HfZr2Ti5N8 in R3m was studied in WC, where its density of states N(E) averaged over approximately E_F ± 0.4 eV equals 0.400 states/eV per atom. Within HISS, a Zn-for-Pt substitution in Pt2Al3 in P-3m1 (1-in-18 replacement) is found to have a density of states N(E) averaged over approximately E_F ± 0.4 eV of 0.136 states/eV per atom. A Ga-for-Al substitution in Ti3Cu4Al2 in P-3m1 (1-in-8 replacement) was studied in r²SCAN, where its a-axis length equals 4.262 Å, its c-axis length equals 7.950 Å, its average bond length at the dopant site (14 nearest neighbors) equals 2.795 Å and its relative change in volume per atom equals -0.131 %. The (0 0 1) facet of Ac2Cu2O5 in C2/m (film 9.8 angstroms in thickness) was studied in MACE-MPA-0 (machine-learned potential), where its surface energy σ equals 1.31 J/m².